First-principles data

Compound & Symmetry & Case & Functional & Remark & Conduction band minimum below the vacuum level [eV] \\
\hline
hexagonal CdS2SeZn2 (10-10) & P6_3mc & 6.8-Å-thick slab & DFT-r2SCAN & - & 3.79 \\
orthorhombic HgS2TeZn2 (100) & Imm2 & 6.0-Å-thick slab & DFT-r2SCAN & - & 3.81 \\
monoclinic CdNaS3Sb (110) & C2/c & 8.5-Å-thick slab & PBEsol+D3(BJ) & - & 4.15 \\
Mg3V2O8 & R-3m & (0001) surface, 9.1 Å film & MS2 & - & 5.34 \\
Tl2HfSe3 & P21/m & (010) surface, 7.9 Å film & DFT-r2SCAN & - & 3.39 \\
rhombohedral Ca2HgI4 & R-3m & sheet, 2-layer-thick film & r²SCAN+rVV10 & - & 2.81 \\
Br3RbV & - & (10-10) film, thickness ≈ 13 Å & DFT-HSE06 & - & 1.36 \\
MnGe4Se5 & I4 & (100) surface, 8.7 Å film & DFT-HSE06 & - & 3.15 \\
monoclinic AlNbO4 (aluminum niobate) & C2/c & (110) facet, 8.6-Å-thick slab & WC & - & 4.27 \\
Ga3BNAs3 & Cm & (010) surface, 7.3 Å film & r²SCAN+rVV10 & - & 3.98 \\
trigonal CdCl6IrRb (11-20) & P312 & 13.0-Å-thick slab & r²SCAN+rVV10 & - & 5.17 \\
Na2HgF4 & C2/m & (001) surface, 5.1 Å film & vdW-DF3-opt2 & - & 4.10 \\
orthorhombic As4Ga5N (100) & Imm2 & 5.8-Å-thick slab & HISS & doubtful: this k-mesh is coarse for a metal & 4.39 \\
tetragonal TaN (tantalum nitride) & I4_1md & (110) facet, 5.1-Å-thick slab & MS0 & - & 2.80 \\
monoclinic BrCoS & C2/m & sheet, 1-layer-thick film & DFT (LDA) & - & 5.09 \\
monoclinic In3PSb2 (010) & Cm & 13.4-Å-thick slab & WC & - & 3.97 \\